DFT results

At the harmonic transition-state theory on RPBE//rev-vdW-DF2 level, CCHCHC(ads) → CCHCC(ads) + H(ads) on the Co(0001) surface shows a log10 of the forward rate coefficient in s⁻¹ at 200 °C of -0.7, a log10 of the forward rate coefficient in s⁻¹ at 300 °C of 1.7, a log10 of the forward rate coefficient in s⁻¹ at 400 °C of 3.4 and a log10 of the reverse rate coefficient in s⁻¹ per surface site at 300 °C, for unit coverages of the reacting species of 4.2.
At the r2SCAN-D4//ωB97X-D3(BJ) level, dissociative attachment (e + AgH → Ag + H⁻, gas phase) (remark: not checked against measurements) shows a thermodynamic threshold energy at 0 K of 1.65 eV.
At the LAK on r2SCAN geometries level, an O atom (bonded to 2 In and 2 Ga; 3.94 Å from the defect) at interstitial H (charge -1; as a hydroxyl; nearest metals In at 2.4 Å, Ga at 2.5 Å, In at 2.5 Å, In at 2.7 Å and Ga at 3.0 Å) in amorphous oxide of In and Ga in the atomic ratio 1:1 (remark: such values missed their lab check; a learned potential made the glass; metals trap two of the electrons, and in HSE06 such forms are almost never as stable as charge +1; includes a lasting rearrangement of the glass; the sign means little, as η is near 1) shows a ¹⁷O quadrupole coupling C_Q (eQV_zz/h) of 1.80 MHz.
According to DD-r2SCAN, the Cl-vacancy pair (Cl_O–V_O) in monoclinic ZrO₂ (P2₁/c, No. 14) (in its lowest form at each charge) (remark: its two charges lie on unlike sites or axes; not checked against measurements) has a charge-state transition level (2+/+) referenced to the VBM of 4.65 eV, a pressure coefficient of the (+2/+1) transition level relative to the valence band maximum of 69 meV/GPa and a linear pressure coefficient of E_CBM − ε(+2/+1) of -68 meV/GPa.
According to r2SCAN+rVV10, a Si dangling bond (backed by two O and one Si) near the interface of SiO2 on Si(110) (1.4 Å into the amorphous SiO2 from interface 1, total charge 0, reaction: Si• + H2 → Si-H + H) (remark: one path at one site in one model; the released atom ends up bonded, not free; the same calculation in HSE06 missed its lab check) has an ETS − EIS of 0.83 eV, a barrier height for the reverse reaction of 0.76 eV and an energy difference between final and initial states, E_f − Ei of 0.06 eV.
At the RPBE + a wind-force scattering model level, the vacancy-mediated Zr self-diffusion jump in Zr₂Si (I4/mcm, No. 140) (3.38 Å jump with fractional vector -0.32, 0, -0.5) (remark: the same calculation in r2SCAN missed its lab check; not relaxed in its magnetic state; the calculated sign isn't robust; its sign is often wrong in transition metals) shows a wind effective valence times resistivity, K, with the current parallel to the atomic jump (negative sign for a wind force along the electron flow) of 105 μΩ cm.
At the a collision-limit estimate on ωB97M(2)//PBE0-D3(BJ) level, the gas-phase reaction TiBr → Ti + Br (remark: not checked against measurements; a ground state's spin is unsure) shows an upper-limit estimate of log10(k∞ / s⁻¹) at T = 200 °C of -24.5, an upper-limit estimate of log10(k∞ / s⁻¹) at T = 300 °C of -17.7 and an upper-limit estimate of log10(k∞ / s⁻¹) at T = 400 °C of -12.9.
At the r2SCAN + Boltzmann transport with a constant mean free path level, Heusler Cu₂TiAl (r2SCAN structure) (remark: this method missed its lab check) shows an apparent carrier conc. n_Hall at 295 K (from magnitude of avg. RH) of 3.17 ×10²² cm⁻³ and a 295 K Hall mobility per nm of MFP of 1.71 cm² V⁻¹ s⁻¹.
At the DFT (r2SCAN) level, the vacancy-H pair (V_N–Hᵢ) in GaN (net spin 0 μB at charge +2 and 1 μB at charge +1) (remark: one charge is never the lowest (negative U); such energies were too low in their lab check) shows a vertical optical ionization energy, electron to the conduction band, initial charge state +1 of 1.69 eV and a vertical photoluminescence energy for hole capture at charge +1 of 0.68 eV.
According to RPBE ΔSCF on r2SCAN+rVV10 geometries, a C atom (bonded to 3 H and N; C-N 1.44 Å) of gaseous N,N'-dimethyl-2,4-pentanediimine (enamine) (Hnacnac) (isolated molecule) has a C 1s BE (vs. E_vac, one-point calibration to experiment) of 291.49 eV and a C 1s CLS relative to C coordinated to 4 H in an isolated CH₄ molecule of 0.65 eV.
At the harmonic transition-state theory on optB88-vdW//rev-vdW-DF2 level, the reaction CH3OH* + O* → CH3O* + OH* on Mo(110) (remark: the same calculation in rev-vdW-DF2 missed its lab check on barriers; a lower minimum lies just before the saddle) shows a log10(kf/s⁻¹) at 200 °C, per site at unit coverages of 11.2, a log10(kf/s⁻¹) at 300 °C, per site at unit coverages of 11.3 and a log10(kf/s⁻¹) at 400 °C, per site at unit coverages of 11.4.
At the DFT (r2SCAN) level, In on Hf's site in monoclinic HfO2 (P21/c) (charge -1) shows an average partial charge from Bader analysis of 2 oxygen atoms 2.1 Å away from the defect center of -1.28 e, an average partial charge from Bader analysis of 2 oxygen atoms 2.2 Å away from the defect center of -1.31 e, an average partial charge from Bader analysis of 2 oxygen atoms 2.3 Å away from the defect center of -1.34 e, a net Bader charge of one oxygen atom located 2.4 Å from the centre of the defect of -1.34 e, a net Bader charge of one hafnium atom located 3.3 Å from the centre of the defect of 2.64 e and an average partial charge from Bader analysis of 4 hafnium atoms 3.4 Å away from the defect center of 2.65 e.
According to ωB97M-V/SMD//B3LYP-D4, the second transition state in the aqueous cleavage of the Ge-Si bond of GeH-Si at a corner of a ten-atom cage cut from silicon and capped with H, as on a (111) face, with Si elsewhere (a cluster model of SiGe) by F⁻ (3 further explicit waters, etchant at 1 mol/L, direct path with no adduct; at this point: H transfer) has an IAO charge on the central Ge atom of 0.52 e and an IAO charge on the leaving Si of -0.09 e.
According to DFT (r2SCAN), the Σ9 (111)/(1̄1̄5) asymmetrical [11̄0] tilt grain boundary in fcc silver (remark: this method missed its lab check) has a specific grain boundary energy of 0.416 J/m^2 and a V_exc per unit area of 0.23 Å.
According to BEEF-vdW on rescaled rev-vdW-DF2 geometries, Zn in place of one Ni atom 0.7 Å below the Si-terminated NiSi2(111) surface (Zn relaxes off the site) (remark: the same calculation in rev-vdW-DF2 missed its lab check on pure metals) has a formation energy of substitutional Zn on the Ni site, referenced to solid Zn and ferromagnetic solid Ni of 1.81 eV and a segregation energy relative to the equivalent site 3.8 Å below the surface (negative if this site is favored) of -1.16 eV.
According to hybrid DFT (HSE06), an added C atom (bonded to 1 H at 1.10 Å, 1 O at 1.24 Å and 1 Si at 1.87 Å; 1.4 Å into the amorphous SiO2 from the interface at the Si face (0001) of 4H-SiC) at interstitial C (charge +2; 1.4 Å into the amorphous SiO2 from the interface at the Si face (0001) of 4H-SiC) in a stack of SiO₂ on the {0001} faces of 4H-SiC (remark: one small model of the interface; a bond of the stack has broken) has a carbon partial atomic charge (IAO scheme, ground state) of 0.02 e.
At the optB88-vdW on rev-vdW-DF2 geometries level, an ordered monolayer of the thiol C6HF5S (R-SH → RS* + ½ H2, R = pentafluorophenyl) on bare Cu(111) (remark: this kind of calculation missed its lab check; without the metal adatoms that real thiolates bind) shows a surface coverage that minimizes the energy per molecule (out of 2.6, 3.04 and 3.64) of 3.04 molecules/nm².
According to TASK on r2SCAN geometries, 3C-SiC (F-43m) with Te on 3.7% of the C sites (1.8×10²¹ cm⁻³) (periodic array of neutral dopants, at the undoped r2SCAN lattice, no spin-orbit coupling) (remark: the same calculation in HSE06 missed its lab check; its carriers just fill a band of the ordered array, and might be free in a random alloy) has a calculated change in Eg with doping (host-like valence edge to host-like conduction edge) of -0.649 eV.
At the r2SCAN ΔSCF on r2SCAN+rVV10 geometries level, an N atom (bonded to 3 C) of gaseous 2-dimethylaminoethanol (Hdmae) (isolated molecule) shows a N 1s BE (vs. E_vac, one-point calibration to experiment) of 405.00 eV, a N 1s CLS relative to N coordinated to 3 H in an isolated NH₃ molecule of -0.52 eV, an initial-state component of the N 1s binding energy shift with respect to N coordinated by 3 H atoms in gaseous NH₃ of 0.89 eV and a core-hole screening part of the N 1s CLS relative to N coordinated to 3 H in an isolated NH₃ molecule of -1.41 eV.
At the PBE0-D3(BJ) on r2SCAN+rVV10 geometries level, the reaction Si-O + HF → Si-F + H-O of one molecule with one Si-O bond in a-MgSiO₃ (lowest found in a search over such bonds) (remark: the same calculation in r2SCAN+rVV10 missed its lab check on reaction energies; a learned potential made the glass; the search is unsure in glasses with a metal) shows an overall reaction energy from the free gas molecule and guest-free glass to the product (negative if downhill) of -1.05 eV.
According to rev-vdW-DF2//r2SCAN+rVV10, (1,3-cyclohexadiene)(p-cymene)ruthenium adsorbed on β-Si₃N₄(0001) surface terminated with 6.0 OH nm⁻² and 6.0 NH nm⁻² (1.50 nm² cell) (remark: not checked against measurements; the slab has a lower form) has a molecular adsorption energy, E(surface + molecule) − E(surface) − E(molecule) of -0.71 eV.
According to r2SCAN+SOC + Boltzmann transport with a constant mean free path, Ta₂Se₃ (P2₁/m, No. 11) (r2SCAN structure, axes b < a < c) (remark: the same calculation in r2SCAN missed its lab check; so anisotropic that a polycrystal's value can lie far from the mean) has an apparent carrier conc. n_Hall at 295 K (from magnitude of avg. RH) of 0.666 ×10²² cm⁻³ and a 295 K Hall mobility per nm of MFP of 1.98 cm² V⁻¹ s⁻¹.
At the DFT (r2SCAN) level, the 11 O atoms (those within 4 Å of the defect) at an O vacancy holding one H (charge +1; as H on metal; the missing O was bonded to 2 In and 1 Ga; nearest metals In at 2.1 Å, In at 2.2 Å, Ga at 2.9 Å, Zn at 3.8 Å and Zn at 4.1 Å) in low-density a-InGaZnO₄ model with ρ = 5.53 g·cm⁻³ (remark: not checked against measurements; a learned potential made the glass; without the cell's charged background, about 0.2 eV higher per unit of positive charge) shows a mean O 1s ΔBE (initial state, same atoms, defective minus defect-free) of 0.03 eV.
According to TASK on r2SCAN+rVV10 geometries, V-substituted 2H-MoSe₂ (P63/mmc, 3.12% of Mo replaced, N_V = 5.0×10²⁰ cm⁻³) (bulk layered crystal, periodic array of neutral dopants, at the undoped r2SCAN+rVV10 lattice, no spin-orbit coupling) (remark: not checked against measurements) has a number of valence-band holes per acceptor of 1.